First-principles data

1. Ca(VO)2(PO4)2·4H2O [P1]: r2SCAN+U elastic tensor component C45 -0.2 GPa, elastic tensor component C46 -2.9 GPa, elastic tensor component C56 -1.4 GPa
2. PdV3S6 [P-1, #2]: r²SCAN elastic tensor component C11 123 GPa, elastic tensor component C12 32.9 GPa, elastic tensor component C13 48.3 GPa, elastic tensor component C22 128 GPa, elastic tensor component C23 49.1 GPa, elastic tensor component C33 107 GPa
3. MgCoZn11 [C2/m, #12]: r²SCAN elastic tensor component C44 60.2 GPa, elastic tensor component C55 35.7 GPa, elastic tensor component C66 13.9 GPa, elastic tensor component C15 -6.7 GPa, elastic tensor component C25 -5.5 GPa, elastic tensor component C35 8.1 GPa
4. Bi2MgInO6 [R3, #146]: r²SCAN elastic tensor component C15 -2.1 GPa
5. In2GaAlS6 [C2/c, #15]: r²SCAN elastic tensor component C11 54.4 GPa, elastic tensor component C12 36.7 GPa, elastic tensor component C13 18.3 GPa, elastic tensor component C22 62.7 GPa, elastic tensor component C23 22.9 GPa, elastic tensor component C33 58.8 GPa
6. Mg2Zn2In3 [Cmmm, #65]: r²SCAN elastic tensor component C44 12.8 GPa, elastic tensor component C55 21.0 GPa, elastic tensor component C66 10.6 GPa
7. La2GeMoO8 [I-4]: r²SCAN elastic tensor component C16 -32.0 GPa
8. MnZn5 [Cmmm, #65]: r²SCAN elastic tensor component C11 143 GPa, elastic tensor component C12 71.0 GPa, elastic tensor component C13 67.9 GPa, elastic tensor component C22 136 GPa, elastic tensor component C23 65.9 GPa, elastic tensor component C33 144 GPa
9. Rh2PdIn3 [P4/mmm, #123]: r²SCAN elastic tensor component C11 205 GPa, elastic tensor component C12 127 GPa, elastic tensor component C13 145 GPa, elastic tensor component C33 176 GPa, elastic tensor component C44 76.6 GPa, elastic tensor component C66 67.2 GPa
10. Ni2CuAl [P4/mmm]: r²SCAN elastic tensor component C11 280 GPa, elastic tensor component C12 120 GPa, elastic tensor component C13 166 GPa, elastic tensor component C33 236 GPa, elastic tensor component C44 146 GPa, elastic tensor component C66 112 GPa
11. Mg4RuIrSn2 [P-6m2, #187]: r²SCAN elastic tensor component C11 188 GPa, elastic tensor component C12 110 GPa, elastic tensor component C13 46.9 GPa, elastic tensor component C33 128 GPa, elastic tensor component C44 36.0 GPa
12. Ti2AuB2 [Cmmm, #65]: r²SCAN elastic tensor component C44 158 GPa, elastic tensor component C55 189 GPa, elastic tensor component C66 151 GPa
13. Y2Pt4In3Sn [P-4m2, #115]: r²SCAN elastic tensor component C11 141 GPa, elastic tensor component C12 99.6 GPa, elastic tensor component C13 107 GPa, elastic tensor component C33 165 GPa, elastic tensor component C44 25.5 GPa, elastic tensor component C66 51.3 GPa
14. Zn2SeS [P3m1, #156]: r²SCAN elastic tensor component C11 116 GPa, elastic tensor component C12 52.9 GPa, elastic tensor component C13 40.3 GPa, elastic tensor component C33 139 GPa, elastic tensor component C44 26.8 GPa, elastic tensor component C14 -0.8 GPa
15. chlorobenzoic acid (C7H5O2Cl) [P21, #4]: r2SCAN+rVV10 elastic tensor component C11 17.6 GPa, elastic tensor component C12 9.4 GPa, elastic tensor component C13 6.4 GPa, elastic tensor component C22 20.8 GPa, elastic tensor component C23 9.5 GPa, elastic tensor component C33 43.5 GPa
16. Mg2Ir2Zn [Immm, #71]: r²SCAN elastic tensor component C11 225 GPa, elastic tensor component C12 149 GPa, elastic tensor component C13 54.0 GPa, elastic tensor component C22 265 GPa, elastic tensor component C23 79.8 GPa, elastic tensor component C33 149 GPa
17. La3Sn2O [Pnma, #62]: r²SCAN elastic tensor component C11 78.9 GPa, elastic tensor component C12 45.6 GPa, elastic tensor component C13 29.0 GPa, elastic tensor component C22 79.8 GPa, elastic tensor component C23 39.6 GPa, elastic tensor component C33 86.1 GPa
18. Mg2BN2Cl [Pbca, #61]: r²SCAN elastic tensor component C44 51.3 GPa, elastic tensor component C55 35.3 GPa, elastic tensor component C66 30.5 GPa
19. Ti3TeO8 [P1]: r²SCAN elastic tensor component C44 19.3 GPa, elastic tensor component C55 21.3 GPa, elastic tensor component C66 15.4 GPa, elastic tensor component C14 3.7 GPa, elastic tensor component C15 -2.2 GPa, elastic tensor component C16 4.5 GPa
20. BaCuInP2 [C2/m, #12]: r²SCAN (remark: elastically unstable) elastic tensor component C46 1.3 GPa
21. Ga2Si2O7 [P21/c]: r²SCAN elastic tensor component C11 253 GPa, elastic tensor component C12 125 GPa, elastic tensor component C13 84.1 GPa, elastic tensor component C22 246 GPa, elastic tensor component C23 80.6 GPa, elastic tensor component C33 173 GPa
22. PbZnVO4(OH) [Pnma]: r²SCAN elastic tensor component C11 122 GPa, elastic tensor component C12 57.5 GPa, elastic tensor component C13 54.3 GPa, elastic tensor component C22 143 GPa, elastic tensor component C23 60.8 GPa, elastic tensor component C33 181 GPa
23. Cu15Ta3Nb2S20 [P-42m]: r²SCAN elastic tensor component C11 98.7 GPa, elastic tensor component C12 14.7 GPa, elastic tensor component C13 14.7 GPa, elastic tensor component C33 98.7 GPa, elastic tensor component C44 20.2 GPa, elastic tensor component C66 20.2 GPa
24. Ni2RhGa [P4/mmm, #123]: r²SCAN elastic tensor component C11 257 GPa, elastic tensor component C12 227 GPa, elastic tensor component C13 155 GPa, elastic tensor component C33 259 GPa, elastic tensor component C44 112 GPa, elastic tensor component C66 144 GPa
25. Cs2CuAuI6 [I4/mmm]: r2SCAN+rVV10 elastic tensor component C11 28.4 GPa, elastic tensor component C12 12.9 GPa, elastic tensor component C13 6.1 GPa, elastic tensor component C33 33.0 GPa, elastic tensor component C44 5.2 GPa, elastic tensor component C66 10.7 GPa
26. MgTi8O16 [P1, #1]: r2SCAN+U elastic tensor component C45 5.1 GPa, elastic tensor component C46 -30.1 GPa, elastic tensor component C56 3.0 GPa
27. RbVO2(SeO4)·3H2O [P21, #4]: r²SCAN elastic tensor component C46 -0.8 GPa
28. Er6Zn23Ge [Fm-3m, #225]: r²SCAN elastic tensor component C11 134 GPa, elastic tensor component C12 65.2 GPa, elastic tensor component C44 57.9 GPa
29. C9H7N3OS [P-1, #2]: r2SCAN+rVV10 elastic tensor component C44 10.2 GPa, elastic tensor component C55 7.2 GPa, elastic tensor component C66 7.7 GPa, elastic tensor component C14 0.2 GPa, elastic tensor component C15 5.1 GPa, elastic tensor component C16 6.2 GPa
30. NiInS2 [Cc, #9]: r²SCAN elastic tensor component C44 36.7 GPa, elastic tensor component C55 29.9 GPa, elastic tensor component C66 5.2 GPa, elastic tensor component C15 4.3 GPa, elastic tensor component C25 2.7 GPa, elastic tensor component C35 0.6 GPa
31. RbGe3TaO9 [P-6c2, #188]: r²SCAN elastic tensor component C11 118 GPa, elastic tensor component C12 27.2 GPa, elastic tensor component C13 54.9 GPa, elastic tensor component C33 170 GPa, elastic tensor component C44 33.1 GPa
32. ScB2C [Pbam, #55]: r²SCAN elastic tensor component C44 131 GPa, elastic tensor component C55 114 GPa, elastic tensor component C66 203 GPa